Within DFT-HSE06, C₂InPTa₄ (P-6m2, no. 187) (remark: without LO-TO splitting) is found to have a highest-frequency Γ mode without LO–TO splitting of 670 cm^-1.
Within DFT-r2SCAN, ordered Rb₀.₆K₀.₄I (Immm, no. 71) is found to have a me* of 0.35 m₀.
Within DFT-HSE06, Hf₂PdSi₂ (hafnium palladium silicide) (Immm, no. 71) is found to have a near-Fermi-level density of states (DOS, window half-width ≈ 0.2 eV) of 0.401 states/eV per atom, a G_VRH of 102.6 GPa, a Hill-averaged Young's modulus of 256.4 GPa, a Poisson's ratio from the Hill-averaged bulk and shear moduli of 0.249, a longitudinal sound velocity vl (polycrystalline) of 5.426 km/s and a polycrystalline transverse sound velocity of 3.135 km/s.
Ag₂CuSiTe₄ (I-42m, no. 121) was studied in DFT-r2SCAN (remark: without LO-TO splitting), where its highest-frequency Γ mode without LO–TO splitting equals 320 cm^-1.
YAlF₆ (yttrium aluminum fluoride) (Fm-3m, no. 225) was studied in DFT-r2SCAN, where its lattice parameter along the a axis equals 7.950 angstrom, its mass per unit volume equals 3.039 g cm⁻³, its average nearest-neighbor distance ⟨dNN⟩ equals 1.850 angstrom, its minimum first-shell coordination distance d_min of Al equals 1.805 angstrom and its maximum first-shell bond length around aluminum equals 1.805 angstrom.
Within CHGNet 0.3.0 (machine-learned potential), intermetallic Cr₂Mn (Cmcm, no. 63) (biaxially strained by +1.6% in the (010) plane) is found to have a volume per atom of 11.5 Å³/atom.
HfZnIn (P63/mmc) was studied in r2SCAN+SOC, where its near-Fermi-level density of states (DOS, window half-width ≈ 0.2 eV) equals 0.352 states/eV per atom.
CaMgSe₂ (calcium magnesium selenide) (C2/m, no. 12) was studied in DFT (LDA), where its reciprocal of the direction-averaged inverse hole effective mass equals 0.374 m₀.
Within DFT-PBEsol, TiNbAlN (titanium niobium aluminum nitride) (P-6m2, no. 187) is found to have a near-Fermi-level density of states (DOS, window half-width ≈ 0.2 eV) of 0.461 states/eV per atom, a G_VRH of 117.7 GPa, a Hill-averaged Young's modulus of 290.2 GPa, a single-crystal elastic constant C11 of 317.6 GPa, a single-crystal elastic constant C12 of 105.2 GPa and a single-crystal elastic constant C13 of 113.7 GPa.
Lu2VAsO8 (I-4m2) was studied in HSE06+BSE (remark: doubtful), where its binding energy of the lowest Q = 0 exciton equals 1.674 eV, its energy of the first bright exciton equals 3.910 eV and its n(589 nm) with excitonic effects equals 2.042.
intermetallic RhIr₂Mg₃ (P4/mmm, no. 123) was studied in MACE-MPA-0 (machine-learned potential), where its G_VRH equals 62.61 GPa, its Hill-averaged Young's modulus equals 161.9 GPa, its single-crystal elastic constant C11 equals 186.5 GPa, its single-crystal elastic constant C12 equals 102.5 GPa, its single-crystal elastic constant C13 equals 102.4 GPa and its single-crystal elastic constant C33 equals 183.9 GPa.
Within r2SCAN+SOC, B19 VPt (Pmma) (-1.6% uniaxial strain along [010]) is found to have a near-Fermi-level density of states (DOS, window half-width ≈ 0.2 eV) of 0.952 states/eV per atom, a mean magnitude of the group velocity on the Fermi surface of 3.170 10⁵ m/s, a strain energy per atom of 5.905 meV per atom and a tension-positive uniaxial stress of -8.586 GPa.